First-principles data

Crystal & System & Functional & Remark & Result \\
\hline
amorphous indium gallium zinc oxide with an atomic ratio of In:Ga:Zn = 1:4:1 & nearest metal to an H on metal at an O vacancy holding two H (charge +2) & r2SCAN meta-GGA & such values missed their lab check; a learned potential made the glass; some sites include a lasting rearrangement of the glass & size of the quadrupole coupling C_Q of ⁷¹Ga (mean over 7 sites where that is Ga) 20.3 MHz; size of the quadrupole coupling C_Q of ⁷¹Ga (lowest of 7 sites where that is Ga) 16.0 MHz; size of the quadrupole coupling C_Q of ⁷¹Ga (highest of 7 sites where that is Ga) 25.6 MHz; scatter (1σ) of the size of the quadrupole coupling C_Q of ⁷¹Ga (over 7 sites where that is Ga) 3.2 MHz \\
amorphous In-Ga oxide (In:Ga = 1:1) & nearest metal to an H on metal at an O vacancy holding one H (charge +1) & r2SCAN meta-GGA & such values missed their lab check; a learned potential made the glass; some sites include a lasting rearrangement of the glass & size of the quadrupole coupling C_Q of ⁷¹Ga (mean over 17 sites where that is Ga) 16.3 MHz; size of the quadrupole coupling C_Q of ⁷¹Ga (lowest of 17 sites where that is Ga) 7.0 MHz; size of the quadrupole coupling C_Q of ⁷¹Ga (highest of 17 sites where that is Ga) 27.6 MHz; scatter (1σ) of the size of the quadrupole coupling C_Q of ⁷¹Ga (over 17 sites where that is Ga) 5.5 MHz; size of the quadrupole coupling C_Q of ⁷¹Ga (mean over the 10 sites where it's bonded to 3 O and 1 H) 16.5 MHz; size of the quadrupole coupling C_Q of ⁷¹Ga (mean over the 7 sites where it's bonded to 4 O and 1 H) 15.9 MHz \\